{"compound": "PdAu6Al", "space_group": "P4/mmm", "method": "MACE-MPA-0 (machine-learned potential)", "formation energy per atom [eV atom⁻¹]": -0.1}
{"compound": "Sn5C3Si2", "space_group": "Imm2, orthorhombic", "method": "PBEsol", "formation energy per atom [eV atom⁻¹]": 0.9}